Compound & Space group & Case & Theory & Remark & Result \\
\hline
MgCdZnSe3 & P63mc & - & r²SCAN+D3(BJ) & - & mean electron mass 0.14 m_e \\
PbGeTeO$_{6}$(11$\bar{2}$0) surface & P312 & 7.7 Å film & r²SCAN+rVV10 & - & surface energy 1.2 J/m2 \\
Cu$_{6}$YO$_{8}$ & Fm$\bar{3}$m & neutral vacancy on the oxygen sublattice, 60-atom cell, from the pure elements & DFT (PBEsol) & - & defect formation energy 2.2 eV \\
Au$_{5}$Ta(110) surface & C2/m & 8.3 Å film & r²SCAN+D3(BJ)-ATM & - & work function 5.0 eV \\
Ta4V3Rh & P4/mmm & W substituting for Ta, 1 in 16 & PET-OMat-S (machine-learned potential) & - & substitution energy 0.2 eV \\
ZnSrBaSeO$_{6}$ & F$\bar{4}$3m & - & MACE-MPA-0 (machine-learned potential) & - & energy of formation -1.9 eV/atom \\
HfCu$_{2}$P$_{2}$ & P$\bar{3}$m1 & - & DFT (PBEsol) & - & energy of formation -0.7 eV/atom \\
Ga$_{3}$Ni$_{2}$RhZr$_{3}$(10$\bar{1}$0) surface & P$\bar{6}$2m & 6.0 Å film & hybrid DFT (HSE06) & - & computed band gap 0.0 eV \\
AlMnTlF$_{6}$ & P312 & - & DFT (r2SCAN) & - & lattice constant a 5.333 Å; lattice constant c 5.916 Å \\
Mn3Co8Si5 & Pm-3m & Re substituting for Mn, 1 in 6 & DFT (r2SCAN) & - & lattice constant a 5.603 Å; mean distance from the doped site to its 8 nearest neighbours 2.460 Å; change in volume per atom 1.706 % \\
In$_{4}$S$_{5}$Br & - & two-dimensional (2D) nanosheet, close pair & DFT (PBEsol) & doubtful: the reference from which the result counts may be unsound & interaction energy of the pair (negative for attraction) -0.182 eV \\
AlCoLa$_{2}$O$_{6}$(11$\bar{2}$0) surface & R$\bar{3}$ & 10.7 Å film & DFT (r2SCAN) & - & ionization energy 5.5 eV \\